crystal, space group, functional, m_h* (harmonic average over directions) [m_e]
hafnium zirconium tin sulfide (HfZrSn2S8), #119, r2SCAN+D3(BJ)-ATM, 0.849